Formula & Space group & Case & Method & Remark & EA [eV] \\
\hline
Sn$_2$S$_3$ & - & neutral antisite tin on the sulfur sublattice (Sn$_{S}$) (3-fold site) in a sheet, simulation box of 30 atoms & TASK & doubtful & 5.0 \\
Cs$_2$SeF$_4$Cl$_2$(101) slab & I4/m & film 17.4 angstroms in thickness & HISS+SOC & - & 2.7 \\
MgZn$_4$Se$_4$Te(010) slab & Imm2 & film 6.1 angstroms in thickness & DFT (LDA) & - & 3.9 \\
SnGeBi$_4$Te$_8$ & Cm & sheet, number of layers: 1 & DFT (LDA) & doubtful & 5.2 \\
zircon-type ScAsO$_4$(110) slab & - & film 4.8 angstroms in thickness & DFT-HSE06 & - & 3.8 \\
ordered Ge$_{0.25}$Si$_{0.75}$(100) slab & P$\bar{4}$m2 & H-terminated 13.6 Å slab & HSEsol & - & 3.5 \\
Hg$_4$ZnSe$_4$Te(100) slab & Imm2 & film 8.6 angstroms in thickness & DFT-r2SCAN & - & 4.6 \\
AsP & P21/m & sheet, 4 layers & optB86b-vdW & - & 4.6 \\
Sr$_2$ScBiO$_6$(11$\bar{2}$0) slab & R$\bar{3}$ & film 11.6 angstroms in thickness & DFT-HSE06 & - & 4.0 \\
AlGeP & P3m1 & (11-20) surface, 9.8 Å film & DFT-PBEsol & - & 4.8 \\
Fr$_4$RbBr$_5$(100) slab & Immm & film 7.7 angstroms in thickness & HSEsol & - & 1.6 \\
Rb$_2$AsOF$_5$(100) slab & I4mm & film 5.9 angstroms in thickness & r2SCAN+D3(BJ) & - & 2.1 \\
PtGeS(100) slab & Pca2$_1$ & film 5.9 angstroms in thickness & DFT-PBEsol & - & 4.7 \\
CoSBr & C2/m & sheet, number of layers: 1 & DFT-r2SCAN & - & 4.8 \\
CsZnInP$_2$(010) slab & C2/m & film 6.2 angstroms in thickness & BEEF-vdW & - & 3.7 \\
Cs$_2$CaClI$_3$(100) slab & Immm & film 10.7 angstroms in thickness & WC & - & 1.7 \\
Pb3CdS2Se2 & R-3m & (10-10) surface, 3.6 Å film & DFT-HSE06 & - & 4.0 \\
Ga$_3$SeS$_2$ & Cm & sheet, 2 monolayers & DFT-r2SCAN & doubtful & 3.5 \\
ordered Rb$_{0.4}$Na$_{0.6}$Br(010) slab & C2/m & film 4.5 angstroms in thickness & DFT-HSE06 & - & 1.4 \\
CaBiO$_2$I(100) slab & I4mm & film 4.0 angstroms in thickness & optB86b-vdW & - & 3.2 \\
SrSiO$_3$(010) slab & Pna2$_1$ & film 11.3 angstroms in thickness & optB86b-vdW & - & 2.0 \\
LiYF$_4$(001) slab & I4$_1$/a & film 8.0 angstroms in thickness & DFT-r2SCAN & - & 1.4 \\
K$_2$NaBi(10$\bar{1}$0) slab & P6$_3$/mmc & film 4.9 angstroms in thickness & DFT-PBEsol & - & 1.8 \\
K$_2$O$_4$OsRb(100) surface & No. 119 & 12.7 Å thick & DFT-HSE06 & - & 3.3 \\